{"formula": "A15 SnV₃", "case": "-1.5% [110] uniaxial strain, lateral dimensions fixed", "xc": "r²SCAN+rVV10", "N(E) within ~0.2 eV of E_F [states/eV per atom]": 1.386, "strain energy per atom [meV/atom]": 2.547, "uniaxial stress (tension positive) [GPa]": -3.453}
{"formula": "GaSiSb", "sg": "P-3m1, no. 164", "xc": "HSE", "E_f [eV/atom]": -0.02}
{"formula": "Pb2ZrTiO6", "sg": "Pm", "xc": "GGA-PBEsol", "remark": "doubtful: the cell and its end members may not have kept one structure", "excess enthalpy over a mechanical mixture of P21/m PbTiO₃ and P21/m PbZrO₃ [meV/atom]": 46.00}
{"formula": "MnCdTe₂", "sg": "Pmm2, no. 25", "xc": "HSE", "remark": "not the ground state", "harmonic average of the effective mass of holes over crystal directions [mₑ]": 0.244, "highest spin moment of any atom [Bohr magnetons]": 4.692}
{"formula": "Al₂GaPAs₂", "sg": "I-4m2, no. 119", "case": "-2% [001] uniaxial strain", "xc": "r²SCAN", "remark": "without LO-TO splitting", "top zone-centre optical mode [cm⁻¹]": 422}
{"formula": "Ta2PtAl3", "sg": "R-3m", "xc": "r²SCAN", "V/N [Å³ per atom]": 15.4}
{"formula": "AlBNP", "sg": "P3m1, no. 156", "case": "under biaxial strain of +1.5% in the (0001) plane", "xc": "HSE12s", "computed band gap E_g [eV]": 2.16}
{"formula": "BSF", "sg": "R3m, no. 160", "xc": "r²SCAN+D3(BJ)", "V/N [Å³ per atom]": 13.5}
{"formula": "Al4Si4TeS3", "sg": "Pm", "xc": "rVV10", "K_0 [GPa]": 38}
{"formula": "barium gadolinium tantalate (Ba₂GdTaO₆)", "sg": "Fm-3m, no. 225", "case": "in the unit cell of Ba₂ScTaO₆", "xc": "r²SCAN", "total magnetic moment per atom [Bohr magnetons per atom]": 0.70}
{"formula": "ZrTa₅", "sg": "Cmmm, no. 65", "case": "in the unit cell of Ta₅Nb", "xc": "GGA-PBEsol", "N(E) within ~0.2 eV of E_F [states/eV per atom]": 1.469}
{"formula": "SnAg₂MgTe₄", "sg": "I-4, no. 82", "xc": "PBE0", "computed band gap E_g [eV]": 1.72}
{"formula": "CaTl₂F₄", "sg": "I4/mmm, no. 139", "xc": "r²SCAN", "lowest optical phonon frequency at Γ (imaginary shown as negative) [cm⁻¹]": -46.55, "direction-averaged optical dielectric constant": 3.031, "direction-averaged n(0)": 1.741, "signed birefringence (n_ε − n_ω)": 0.031}
{"formula": "NbHfWO₆", "sg": "P1, no. 1", "xc": "HSE", "remark": "doubtful", "N(E) within ~0.2 eV of E_F [states/eV per atom]": 0.158}
{"formula": "CoIr3Pt8", "sg": "C2/m", "xc": "r²SCAN", "N(E) within ~0.4 eV of E_F [states/eV per atom]": 1.147, "spin polarisation near the Fermi level [%]": -2.10, "highest spin moment of any atom [Bohr magnetons]": 2.296}
{"formula": "RhIr₂Fe", "sg": "I-4m2, no. 119", "case": "under 4 GPa pressure", "xc": "mBEEF", "N(E) within ~0.2 eV of E_F [states/eV per atom]": 0.710, "average band velocity magnitude at E_F [10⁵ m/s]": 4.067, "spin polarisation near the Fermi level [%]": 13.56, "highest spin moment of any atom [Bohr magnetons]": 3.111}